With r2SCAN on HSE06 geometries, we obtain for interstitial C in β-Si3N4 (space group P63/m) (charge +1, spin 1/2, about C1 symmetry, nucleus: N with 1 C at 1.36 Å and 2 Si at 1.72 Å, 1.36 Å from the atom with the most spin) (remark: in a test radical the isotropic part was over 25% off the all-electron value) a ¹⁴N isotropic hyperfine coupling constant of 1.05 MHz and a ¹⁴N anisotropic hyperfine constant b (A∥ = a + 2b) of 3.62 MHz.